DFT results

α-cristobalite SiO$_2$(101) slab terminated by 4.9 single Si–OH groups per nm² of surface, etch step (*O)3Si(OCH3) + HF(g) → (*O)2SiF(OCH3) + *OH (HF breaking the Si-O back bond), 1.63 nm² supercell by HSE06-D3(BJ)//r²SCAN+rVV10 (remark: not checked against measurements) -> pre-reaction adsorption energy (negative = favorable) -0.72 eV, energy change on forming the product from the separated reactants 0.37 eV, reaction energy from separated reactants to product at the most favorable site found -0.30 eV
Si$_{0.5}$Ge$_{0.5}$(100) 2×1 with a single H bonded to each dimer atom, etch step (*Ge)2GeF2 + HF(g) → (*Ge)GeF3 + *GeH (HF breaking the Ge-Ge back bond; once the site has reacted with 1 HF), surface unit cell of 1.22 nm² by ωB97M-V//r²SCAN+rVV10 with a CCSD(T) cluster correction (remark: not checked against measurements; one random arrangement of the alloy) -> pre-reaction adsorption energy, negative for a bound state -0.42 eV, energy of the product relative to the separated reactants -0.04 eV
H-covered Si(110) surface, apart from the reacting sites, reaction SiHCl3(g) → SiCl3* + H* (dissociative adsorption) at two top atoms that surface each other across a trough (bare Si and bare Si), surface cell area 1.25 nm² by r²SCAN+rVV10 (remark: not checked against measurements) -> adsorption energy prior to reaction, negative for binding -0.31 eV, E(product) − E(separated reactants) -2.30 eV